Computed values

Crystal	Case	Functional	Remark	min. d(C–Ta), adsorbate C to surface Ta [Å]
C2H2 adsorbed at the bare (100) face of cubic TaN, distorted	coverage 0.65 per nm², intact	rev-vdW-DF2	the thin slab distorts; the surface is metastable, as it has a lower form; a bond of the surface opens	2.17